{"compound": "SrMg6La5", "system": "(001)-oriented film, approximately 8 Å thick, {110} in cubic notation, with lutetium replacing the outermost lanthanum", "method": "PBEsol+SOC", "remark": "doubtful", "D(E) averaged from about 0.2 eV below to about 0.2 eV above E_F [states/eV per atom]": 1.150}
{"compound": "trigonal BaSr2Ca4(11-20) surface", "space_group": "P3m1", "system": "6.0-Å-thick slab", "method": "AM05", "work function Φ [eV]": 1.03}
{"compound": "tetragonal Rh3In", "space_group": "I4/mmm", "system": "Zn substitutional on In (ZnIn), 1 of 8 replaced", "method": "hybrid DFT (HSE06)", "remark": "doubtful: it includes the strain energy of another functional's geometry", "substitution energy [eV]": 0.26}
{"compound": "trigonal Ni6BSi2", "space_group": "P31m", "system": "neutral vacancy on the Ni sublattice (VNi) (13-fold site), 27-atom cell, chemical potentials of the pure elements", "method": "DFT (r2SCAN)", "formation enthalpy [eV]": 1.03}
{"compound": "tetragonal AgCuAl2Te4(100) surface", "space_group": "I-42m", "system": "15.2-Å-thick slab", "method": "N12", "E_vac − E_CBM [eV]": 4.22}
{"compound": "Sc2SbSe", "space_group": "Pnma", "system": "(001) surface, 20.2 Å film", "method": "DFT-PBEsol", "surface formation energy [J m-2]": 1.39}
{"compound": "rhombohedral AcGaF6(11-20) surface", "space_group": "R-3m", "system": "3.6-Å-thick slab", "method": "GAM", "E_vac − E_CBM [eV]": 2.84}
{"compound": "rhombohedral Ti5Al2N3", "space_group": "R-3m", "system": "neutral Ti self-interstitial (Ti_i), 40-atom cell, chemical potentials of the pure elements", "method": "PET-OMat-S (machine-learned potential)", "formation enthalpy [eV]": 3.80}
{"compound": "CaAl2Si2", "space_group": "P63/mmc", "system": "As substituting for Si, 1 in 12", "method": "r2SCAN+SOC", "D(E) averaged from about 0.4 eV below to about 0.4 eV above E_F [states/eV per atom]": 0.143}
{"compound": "tetragonal AgCd2AlO4(100) surface", "space_group": "I-42m", "system": "10.1-Å-thick slab", "method": "DFT (LDA)", "E_vac − E_CBM [eV]": 6.57}
{"compound": "tetragonal Ta5WRu4(110) surface", "space_group": "P4/mmm", "system": "6.8-Å-thick slab", "method": "DFT (r2SCAN)", "D(E) averaged from about 0.2 eV below to about 0.2 eV above E_F [states/eV per atom]": 0.679}
{"compound": "monoclinic Al5P4As", "space_group": "Cm", "system": "neutral interstitial F (F_i), 50 atoms/cell", "method": "DFT (r2SCAN)", "maximum host-atom displacement Δr_max [angstrom]": 0.315}
{"compound": "Nb3Bi", "space_group": "Pm-3n", "system": "Sb substituting for Bi, 1 in 8", "method": "PET-MAD-S 1.6 (machine-learned potential)", "substitution energy [eV]": -1.26}
{"compound": "monoclinic Ga2Al3P5", "space_group": "Cm", "method": "DFT (LDA)", "calculated energy band gap [eV]": 1.44}
{"compound": "tetragonal MnPd3Al4", "space_group": "P4/mmm", "method": "DFT (r2SCAN)", "net magnetization [μ_B/atom]": 0.40}
{"compound": "VRh3", "space_group": "P63/mmc", "system": "(0001) surface, 6.4 Å film", "method": "DFT-PBEsol", "surface formation energy [J m-2]": 2.67}
{"compound": "cubic PdIn2(111) surface", "space_group": "Fm-3m", "system": "14.7-Å-thick slab", "method": "DFT (r2SCAN)", "average distance from each atom to its closest neighbor [angstrom]": 2.757, "film thickness measured between the outermost atomic centers [angstrom]": 12.86, "shortest interatomic distance [angstrom]": 2.744}
{"compound": "monoclinic Co2Pd3Ni", "space_group": "Cm", "method": "DFT (r2SCAN)", "unit cell dimension a [angstrom]": 13.50, "cell length b [angstrom]": 2.670, "cell length c [angstrom]": 4.623}
{"compound": "hexagonal Ti4GaSiC2", "space_group": "P-6m2", "system": "neutral Ti on the Ga site (TiGa), 32-atom cell, chemical potentials of the pure elements", "method": "DFT-PBEsol", "formation enthalpy [eV]": 1.57}
{"compound": "cubic FeSeS", "space_group": "P2_13", "system": "neutral Se on the S site (SeS), 24 atoms/cell", "method": "AM05", "calculated largest energy gap near the Fermi level [eV]": 0.303, "calculated highest occupied to lowest unoccupied eigenvalue gap [eV]": 0.303}
{"compound": "orthorhombic Sr3Pd6Sn3As2P", "space_group": "Fmm2", "method": "DFT-PBEsol", "volume per atom [Å3/atom]": 20.9}
{"compound": "tetragonal Nb2MoCo(110) surface", "space_group": "P4/mmm", "system": "4.5-Å-thick slab", "method": "PBEsol+DMFT", "largest screened d-shell local moment in the paramagnetic phase [μ_B]": 0.226, "largest instantaneous d-shell magnetic moment [μ_B]": 1.764, "quasiparticle mass enhancement": 1.234}
{"compound": "hexagonal Hf4SnC2Se", "space_group": "P-6m2", "system": "S substitutional on Se (SSe), 1 of 4 replaced", "method": "hybrid DFT (HSE06)", "substitution energy [eV]": -0.59}
{"compound": "orthorhombic SiGe", "space_group": "Fmmm", "method": "HSEsol", "calculated direct gap E_g,dir [eV]": 0.688}